InGaZnO4 quenched into the amorphous state at 270 K ps⁻¹, O atom (bonded to 1 In, 1 Ga and 2 Zn; 3.85 Å from the defect) at an O vacancy holding one H (charge +1; as H on metal; the missing O was bonded to 1 In, 1 Ga and 2 Zn; nearest metals Ga at 1.9 Å, In at 2.2 Å, Zn at 2.3 Å, Zn at 2.5 Å and Zn at 3.6 Å); LAK on r²SCAN geometries (remark: such values missed their lab check; a learned potential made the glass; includes a lasting rearrangement of the glass); quadrupole coupling C_Q of ¹⁷O: -2.37 MHz